Computed values

Crystal; System; Functional; Remark; net growth per cycle (GPC) of Al at 300 °C [atoms/nm²]; net growth per cycle (GPC) of Ru at 300 °C [atoms/nm²]
RuAl thermal ALD with alternating RuCl₄ and Al(CH₃)₃ pulses, RuCl₄ first, on Al-terminated RuAl(100); doses: 10 Pa for 2 s then 100 Pa for 10 s, with 5 s purges; a mean-field microkinetic model on r2SCAN+rVV10//rev-vdW-DF2 (worse than guessing on published processes); "this model missed its lab check; growth from the precursor alone may be false; the precursor may be bound too weakly, as this method favours another spin; saturation is unsure, as dense layers rebuild the surface; self-limited growth"; 2.7; 3.6